We ran r2SCAN on orthorhombic Sr2RhO5 (Pna2_1) and found that its volume per atom is 13.4 Å^3/atom. When Ba2Ta4Se3S5 (Pm) is calculated with r2SCAN+rVV10, the volume per atom is 23.2 Å^3/atom.